Simulation summary

Rh8Ni (I4/mmm), (110) facet, 5.6 Å thick film by MACE-MPA-0 (machine-learned potential) → γ_surf 2.21 J/m2
CoNiCu3 (R3m), (11-20) facet, 5.0 Å thick film by AM05 (remark: doubtful: it includes the strain energy of another functional's geometry) → γ_surf 2.61 J/m2
Cd3Hg2S3Se2 (C2), (100) facet, 4.7 Å thick film by PBEsol → γ_surf 0.41 J/m2
A-type yttria, (10-11) facet, 16.6 Å thick film by HSE06 → γ_surf 1.98 J/m2 [experiment: Y2O3 (cubic, Ia-3): mean surface energy 1.66 J/m² (surface enthalpy)]